Crystal & Symmetry & Case & Theory & Remark & Result \\
\hline
3C-SiC & F-43m & In on C's site, charge +1, 2 unpaired electrons, no free-carrier scattering & r2SCAN + T-matrix and Boltzmann transport & this method missed its lab check on dopants that give free carriers; the defect's scattering is probably a little low; leaves out scattering by the defect's spin or reorientation; may not be converged in the phonon mesh; rough, as it's largely extrapolated to long waves; rough, as its electronic state depends on the k-points & lattice thermal conductivity at 300 K (1e21 defects/cm³) 41.8 W/(m K) \\
Al occupying Ru sites at the coincidence-lattice interface of RuAl(110) against Ta-terminated TaN(0001) (WC structure) & - & single antisite per 1.51 nm², domain-matched 6:10 in surface cells, rotated 24.7°, residual strain of 1.6% and -0.5% in the TaN & DFT (r2SCAN) & not checked against measurements; an idealized interface, with no sites tried inside the TaN; the host has moments that may be an artifact; the conductor would break within itself first & free-surface segregation energy from a substitutional site in bulk RuAl (negative if bound) (antisite atom on the RuAl fracture surface) -1.04 eV \\
5-fold site of α-AlF3(01-12) & - & reaction Al(N2H4)* + N2H4(g) → Al(N2H4)2* at a top Al atom (originally bonded to 5 F), 1.92 nm^2 surface supercell & RPBE//r2SCAN+rVV10 & not checked against measurements; a state may be metastable & reaction energy of the ligand's uptake 0.71 eV \\
GaAl3P4 & P-43m & Gd on Ga's site, an ordered alloy, in the growth that favours it most, with chemical potentials relative to the elements of -2.64 eV for Gd and 0 eV for Ga & r2SCAN with HSE06 band edges & not converged with the cell's size; the defect may not keep this charge in a larger cell; the guest's 4f shell is frozen; not checked against measurements & formation energy with Fermi level at valence band top (charge +1) 2.69 eV \\
zirconium nitride (ZrN) & Fm-3m & under [111] uniaxial compressive stress & DFT (r2SCAN) & - & stiffness of the softest long-wavelength acoustic wave (at 18% compressive strain) 50.1 GPa \\
amorphous InGaO_x (In/Ga = 1/5) & - & O atom (bonded to 2 In and 1 Ga; 3.85 Å from the defect) at an O vacancy (charge 0; the missing O was bonded to 2 In and 2 Ga; nearest metals Ga at 1.0 Å, Ga at 2.2 Å, In at 2.2 Å, In at 2.8 Å and Ga at 3.2 Å) & HSE06 on r2SCAN geometries & such values missed their lab check; a learned potential made the glass & quadrupole coupling C_Q of ¹⁷O 4.50 MHz \\
ferroelectric LiTaO3 & - & substitutional Bi on the Ta site & hybrid DFT (HSE06) & spin-orbit coupling matters here, and is left out; the host's gap is unsure & transition level above valence band (0/-2) 3.03 eV; transition level below conduction band (0/-2) 2.40 eV \\
reaction TiCpCl3(g) + 7/2 SiH2I2(g) → TiSi2(s) + 3/2 SiCl2(g) + 5/2 C2H2(g) + 7/2 H2(g) + 7 I(g) & - & - & ωB97M-V with measured sublimation enthalpies and rev-vdW-DF2's formation energy of the solid & this method missed its lab check & reaction enthalpy at 298 K 18.25 eV \\